Computed values

compound	symmetry	functional	result
HfTiSi2	Pmc21	DFT (r2SCAN)	orbital-resolved DOS at EF for Hf 5d (eV⁻¹ per Hf atom) 0.27; orbital-resolved DOS at EF for Ti 3d (eV⁻¹ per Ti atom) 0.47; orbital-resolved DOS at EF for Si 3p (eV⁻¹ per Si atom) 0.048
Ag6Mg5Sn	Cmmm, orthorhombic	DFT (r2SCAN)	orbital-resolved DOS at EF for Ag 4d (eV⁻¹ per Ag atom) 0.023; orbital-resolved DOS at EF for Sn 5s (eV⁻¹ per Sn atom) 0.073; orbital-resolved DOS at EF for Sn 5p (eV⁻¹ per Sn atom) 0.26
GeHf2Si	Amm2, orthorhombic	DFT (r2SCAN)	orbital-resolved DOS at EF for Hf 5d (eV⁻¹ per Hf atom) 0.33; orbital-resolved DOS at EF for Ge 4s (eV⁻¹ per Ge atom) 0.010; orbital-resolved DOS at EF for Ge 4p (eV⁻¹ per Ge atom) 0.060; orbital-resolved DOS at EF for Si 3p (eV⁻¹ per Si atom) 0.078
Ag4Ga2Mg2Zn	C2/m, monoclinic	DFT (r2SCAN)	orbital-resolved DOS at EF for Ag 4d (eV⁻¹ per Ag atom) 0.037; orbital-resolved DOS at EF for Zn 3d (eV⁻¹ per Zn atom) 0.006; orbital-resolved DOS at EF for Ga 4s (eV⁻¹ per Ga atom) 0.097; orbital-resolved DOS at EF for Ga 4p (eV⁻¹ per Ga atom) 0.39
Ti3PtN	Cmcm	DFT (r2SCAN)	orbital-resolved DOS at EF for Ti 3d (eV⁻¹ per Ti atom) 0.85; orbital-resolved DOS at EF for Pt 5d (eV⁻¹ per Pt atom) 0.36; orbital-resolved DOS at EF for N 2p (eV⁻¹ per N atom) 0.059
PdPtSr2	P21/m, monoclinic	DFT (r2SCAN)	orbital-resolved DOS at EF for Sr 4d (eV⁻¹ per Sr atom) 0.14; orbital-resolved DOS at EF for Pd 4d (eV⁻¹ per Pd atom) 0.061; orbital-resolved DOS at EF for Pt 5d (eV⁻¹ per Pt atom) 0.11
La2Pd4Al5	Fmmm	DFT (r2SCAN)	orbital-resolved DOS at EF for La 5d (eV⁻¹ per La atom) 0.56; orbital-resolved DOS at EF for La 4f (eV⁻¹ per La atom) 0.064; orbital-resolved DOS at EF for Pd 4d (eV⁻¹ per Pd atom) 0.14; orbital-resolved DOS at EF for Al 3p (eV⁻¹ per Al atom) 0.35
Pd3Sb2Y	C2/m, monoclinic	DFT (r2SCAN)	orbital-resolved DOS at EF for Y 4d (eV⁻¹ per Y atom) 0.47; orbital-resolved DOS at EF for Pd 4d (eV⁻¹ per Pd atom) 0.25; orbital-resolved DOS at EF for Sb 5s (eV⁻¹ per Sb atom) 0.024; orbital-resolved DOS at EF for Sb 5p (eV⁻¹ per Sb atom) 0.35